Computed values

- LaNiCuGa (space group R3m): HSE03 volume 19 Å³ per atom